{"formula": "wurtzite aluminium nitride", "sg": "#186", "case": "B on the Al site complexed with Y on the Al site, q = 0, point group Cs", "xc": "RPBE at r2SCAN's lattice", "bond length B-N (the shortest at the defect) [Å]": 1.480}